Calculated properties

Within r²SCAN, Ti4MoFe3 (space group P4/mmm) is found to have an average imaginary part of the interband relative permittivity (800–2500 nm) of 32. Within r²SCAN, BaPt2Ge2 (space group C2/m) is found to have an average imaginary part of the interband relative permittivity (800–2500 nm) of 14. Within r²SCAN, ScTaGe (space group P4/nmm) is found to have an average imaginary part of the interband relative permittivity (800–2500 nm) of 22. Within r2SCAN+rVV10, Cu2GeTe4 (space group I-42m) is found to have an average imaginary part of the interband relative permittivity (800–2500 nm) of 17. Er2Ni12As7 (space group P-6) was studied in r²SCAN, where its average imaginary part of the interband relative permittivity (800–2500 nm) equals 40. Within r²SCAN, InSnF6 (space group Fm-3m) is found to have an average imaginary part of the interband relative permittivity (800–2500 nm) of 0.09. TaV3Ru4 (space group R-3m) was studied in r²SCAN, where its average imaginary part of the interband relative permittivity (800–2500 nm) equals 52. Within r²SCAN, TiIr (space group Cmcm) is found to have an average imaginary part of the interband relative permittivity (800–2500 nm) of 33. Within r²SCAN, Ca3InGa2 (space group P4/mmm) is found to have an average imaginary part of the interband relative permittivity (800–2500 nm) of 15. Y3Ni2PtIn3 (space group P-62m) was studied in r²SCAN, where its average imaginary part of the interband relative permittivity (800–2500 nm) equals 26. Within r²SCAN, Zr2CoPTe (space group P63/mmc) is found to have an average imaginary part of the interband relative permittivity (800–2500 nm) of 10. Within r²SCAN, YRuAl4 (space group Pmma) is found to have an average imaginary part of the interband relative permittivity (800–2500 nm) of 21. CoFeS4 (space group P2/m) was studied in r²SCAN, where its average imaginary part of the interband relative permittivity (800–2500 nm) equals 7.8. Hf2SnSb3 (space group P-4m2) was studied in r²SCAN, where its average imaginary part of the interband relative permittivity (800–2500 nm) equals 22. Within r²SCAN, Ni5PdAl6 (space group Cmmm) is found to have an average imaginary part of the interband relative permittivity (800–2500 nm) of 4.3. Within r²SCAN, Zr5Bi (space group Cmmm) is found to have an average imaginary part of the interband relative permittivity (800–2500 nm) of 47.